{"compound": "Ba2RuAlO6", "space_group": "Fm-3m", "method": "DFT (r2SCAN)", "remark": "not the ground state", "formation enthalpy [eV atom⁻¹]": -2.5}
{"compound": "CsRb2InBr3Cl", "space_group": "Pm", "system": "-1.6% biaxial strain in the (001) plane", "method": "sX-LDA", "calculated band gap [eV]": 3.6}
{"compound": "ordered BeSnP0.5As1.5", "space_group": "C2", "system": "+3% biaxial strain in the (001) plane", "method": "hybrid DFT (HSE06)", "longest Be–X distance (X = first-shell neighbor) [angstrom]": 2.332, "out-of-plane strain ε⊥ for the (001) orientation [%]": -1.813}
{"compound": "L12 CoPt3", "system": "+3.6% shear strain between [110] and [001]", "method": "GAM", "lowest optical phonon frequency at Γ (imaginary shown as negative) [cm-1]": 119.3}
{"compound": "TiMoSi2C4", "space_group": "P3m1", "system": "at 12 GPa", "method": "DFT (PBEsol)", "mean density of states in a window of roughly ±0.2 eV centred on EF [states/eV per atom]": 0.268}
{"compound": "4H hexagonal silver", "system": "+1% biaxial strain in the (0001) plane", "method": "DFT-LDA", "lowest optical phonon frequency at Γ (imaginary shown as negative) [cm-1]": 57.83}
{"compound": "V4FeW3", "space_group": "Im-3m", "method": "hybrid DFT (HSE06)", "bulk elastic modulus [GPa]": 264}
{"compound": "Zr2HfNbSe8", "space_group": "C2/m", "system": "+1% biaxial strain in the (100) plane", "method": "hybrid DFT (HSE06)", "calculated band gap [eV]": 0.0}
{"compound": "Cu2MgSiTe4", "space_group": "I-42m", "method": "PBEsol+SOC", "CBM effective mass [m_e]": 0.08}
{"compound": "BeZnSi2As4", "space_group": "I-4", "method": "DFT (r2SCAN)", "remark": "doubtful", "CBM effective mass [m_e]": 0.31}
{"compound": "TiW2C2", "space_group": "Immm", "method": "DFT (r2SCAN)", "resistivity ρ at 300 K [μΩ·cm]": 23}
{"compound": "Si3N", "space_group": "P6_322", "method": "DFT (r2SCAN)", "remark": "without LO-TO splitting", "highest phonon wavenumber at q = 0 (without LO–TO splitting) [cm-1]": 380}
{"compound": "ferroelectric lithium niobate", "space_group": "R3c", "system": "+2% biaxial strain in the (0001) plane, other dimensions held", "experiment": "unstrained LiNbO3 (R3c): electronic permittivity = 4.5 (single crystal, at 1060 nm, square of refractive index at 1.06 um), refractive index = 2.2 (at 1060 nm, 298 K), size of the birefringence = 0.09 (single crystal, at 589 nm)", "method": "DFT (PBEsol)", "lowest optical phonon frequency at Γ (imaginary shown as negative) [cm-1]": 138.0, "average high-frequency dielectric constant": 5.354, "long-wavelength refractive index n∞ averaged over polarisation directions": 2.314, "birefringence Δn (ne − no)": -0.069}
{"compound": "Ga2CS", "space_group": "I-42d", "system": "-2.4% biaxial strain in the (100) plane", "method": "PET-OMAD-S (machine-learned potential)", "volume per atom [Å³ per atom]": 15}
{"compound": "BaIr2As2", "space_group": "I4/mmm", "method": "PET-MAD-S 1.6 (machine-learned potential)", "formation enthalpy [eV atom⁻¹]": -0.8}
{"compound": "HfO2", "space_group": "Pca21", "system": "-2% uniaxial strain along [010]", "method": "DFT (r2SCAN)", "longest Hf–X distance (X = first-shell neighbor) [angstrom]": 2.233, "mean ε_trans [%]": 0.570}
{"compound": "RbCsMgBrCl3", "space_group": "I4mm", "system": "+1% biaxial strain in the (001) plane", "method": "DFT (PBEsol)", "E_strained − E_unstrained [meV/atom]": 0.742, "average in-plane normal stress (+ tensile, − compressive) [GPa]": 0.442}
{"compound": "SrAu2Zn2", "space_group": "I4/mmm", "method": "optPBE-vdW", "formation enthalpy [eV atom⁻¹]": -0.6}
{"compound": "V2Pt3", "space_group": "I4/mmm", "method": "PET-OMat-S (machine-learned potential)", "VRH shear modulus G [GPa]": 105.3, "Young's modulus E in the Hill approximation [GPa]": 272.7, "stiffness matrix element C11 [GPa]": 443.7, "stiffness matrix element C12 [GPa]": 77.99, "stiffness matrix element C13 [GPa]": 148.6, "stiffness matrix element C33 [GPa]": 356.8}
{"compound": "SrAl2Te4", "space_group": "P4/nbm", "method": "DFT (r2SCAN)", "volume per atom [Å³ per atom]": 34}
{"compound": "AgSrCO3F", "space_group": "P-6m2", "method": "hybrid DFT (HSE06)", "calculated direct band gap [eV]": 3.524}
{"compound": "SrScNiAs2", "space_group": "I-4m2", "method": "DFT-LDA", "mean density of states in a window of roughly ±0.2 eV centred on EF [states/eV per atom]": 0.663}
{"compound": "B2NP", "space_group": "Pmn2_1", "system": "+5.4% shear strain between [100] and [010]", "method": "DFT (r2SCAN)", "calculated band gap [eV]": 0.3}
{"compound": "ordered Hf0.25Zr0.75Pd2", "space_group": "Immm", "method": "DFT (r2SCAN)", "theoretical density [g/cc]": 10.56, "average nearest-neighbour interatomic distance [angstrom]": 2.801, "cell length a [angstrom]": 4.857, "b-axis length [angstrom]": 8.694, "unit-cell parameter c [angstrom]": 9.709, "average distance from Hf to its 10 nearest neighbors [angstrom]": 2.827}